BaSrPdAg [Amm2], +2% biaxial strain in the (001) plane by PET-OMat-S (machine-learned potential) => frequency of the lowest Γ-point optical mode (negative values denote imaginary frequencies) 57.95 1/cm
In2AlGa3P6 [P1] by DFT (r2SCAN) => frequency of the lowest Γ-point optical mode (negative values denote imaginary frequencies) 69.91 1/cm, mean electronic dielectric constant ε∞ 9.137, static refractive index n(0) averaged over directions 3.023
Zn4CdSe5 [R3m], (0001) biaxial strain, ε = -1.5% by DFT (r2SCAN) => frequency of the lowest Γ-point optical mode (negative values denote imaginary frequencies) 29.99 1/cm
Sn3HfS6Te2 [P3m1] by r2SCAN+D3(BJ) => frequency of the lowest Γ-point optical mode (negative values denote imaginary frequencies) 15.00 1/cm